At the r2SCAN molecular dynamics level, one impact of a neutral 50 eV Ar atom on bare Ge(100)-p(2×2) surface with asymmetric dimers (0° incidence, targeted 0.1 Å from the center of the widest gap between the uppermost atoms, passing 1.88 Å from Ge at −1.6 Å and 0.26 Å from Ge at −3.0 Å relative to the top, 0 K slab) (remark: not checked against measurements; one trajectory, not a mean) shows a kinetic energy of the reflected Ar of 5.42 eV, a share of its energy that the reflected Ar keeps of 10.8 %, an exit angle of the reflected Ar (from the normal) of 34 degrees and a scattering angle of the reflected Ar (from its incident direction) of 146 degrees.
At the r2SCAN molecular dynamics level, one impact of a neutral 35 eV Ar atom on Cl-covered GaN(0001), θ = 0.75 per top Ga atom (normal incidence aimed 1.42 Å from Cl and 0.16 Å from Ga, these being 1.8 Å above and 0.1 Å below the top respectively, slab at 0 K) (remark: not checked against measurements; the total energy wasn't well conserved; one trajectory, not a mean) shows a kinetic energy of the reflected Ar of 5.80 eV, a share of its energy that the reflected Ar keeps of 16.6 % and a kinetic energy of the Cl ejected from the front of 0.19 eV.
According to r2SCAN molecular dynamics, one impact of a neutral 50 eV Ar atom on bare Mo(110) (incident at 75° from the normal, on a line that passes 1.83 Å from Mo at the top and 1.43 Å from Mo at the top, slab at 0 K) (remark: the error in the total energy is over a tenth of the energy lost; one trajectory, not a mean) has a kinetic energy of the reflected Ar of 48.46 eV and a share of its energy that the reflected Ar keeps of 96.9 %.
According to r2SCAN molecular dynamics, one impact of a neutral 35 eV Ar atom on clean Si(100)-p(2×2) (buckled dimers) + 10.2 Cl/nm² (incident along the surface normal, on a trajectory passing 1.55 Å from the Cl atom 0.7 Å below the top and 1.81 Å from the Cl atom 1.9 Å below the top, substrate at 0 K) (remark: not checked against measurements; one trajectory, not a mean) has a kinetic energy of the reflected Ar of 1.28 eV, a share of its energy that the reflected Ar keeps of 3.6 %, an exit angle of the reflected Ar (from the normal) of 24 degrees and a scattering angle of the reflected Ar (from its incident direction) of 156 degrees.